Simulation summary

Crystal	Symmetry	Case	Theory	Remark	Result
cobalt	Fm-3m	substitutional Zr, 1 in 27	AM05	doubtful	net spin magnetic moment per cell 39.05 μ_B
SnGe4C	Cm	(010) surface, 5.7 Å film	GGA-PBEsol	-	average DOS within approximately ±0.2 eV of the Fermi level 0.505 states/eV per atom
ordered In0.4Ga0.6P	I-4m2	(100) slab, 7.9 Å film	HSEsol+SOC	-	E_vac − E_CBM 3.90 eV
SrAgTeF	P4/nmm	Bi at the Te position, 1 in 8	GGA-PBEsol	-	substitution energy 1.55 eV
Cu3Sn2Bi	P63/mmc	Sb at the Sn position, 1 in 12	PET-MAD-S 1.6 (machine-learned potential)	-	substitution energy 0.01 eV
Rb4IrO4	I4/m	(100) slab, 4.1 Å film	HSE	not the ground state	surface energy σ 0.39 J m⁻²
Ca2IrSn8	P4/mmm	neutral antisite Ca on the Sn sublattice (site 3 of 3), 33-atom cell	r²SCAN	-	average DOS within approximately ±0.4 eV of the Fermi level 0.391 states/eV per atom
CeSnS4	P4/mmm	-	MS1	-	average DOS within approximately ±0.4 eV of the Fermi level 0.626 states/eV per atom
Mg6PtIn2	P31m	Zn substituting for Pt, 1 in 6	MACE-MPA-0 (machine-learned potential)	-	substitution energy 1.93 eV
VMoRu	P4/nmm	Cr at the vanadium position, 1 in 8	GGA-PBEsol	-	average DOS within approximately ±0.4 eV of the Fermi level 0.829 states/eV per atom
YTi2Pd9	P4/mmm	Pt at the Pd position (site 4 of 4), 1 in 18	r²SCAN	-	substitution energy -0.40 eV
Th3P4-type zirconium(IV) nitride	-	Ca at the Zr position, 1 in 12	rSCAN	doubtful: it includes the strain energy of another functional's geometry	substitution energy 4.21 eV
molybdenum ditelluride	P-6m2	-	r2SCAN+rVV10	-	a-axis length 3.547 Å; c 28.72 Å
CaIrP	P213	(001) surface, 9.2 Å film	r²SCAN	-	average DOS within approximately ±0.2 eV of the Fermi level 0.543 states/eV per atom
MgAg2GeTe4	I-42m	(100) slab, 6.3 Å film	WC	-	ionisation energy 5.42 eV
Ni4Cu4Zn	I4/mmm	(001) surface, 5.3 Å film	HSE	-	average DOS within approximately ±0.2 eV of the Fermi level 0.425 states/eV per atom